crystal	space group	functional	energy of formation [eV/atom]
LiLa<sub>2</sub>OsO<sub>6</sub>	R-3	r2SCAN meta-GGA	-2.71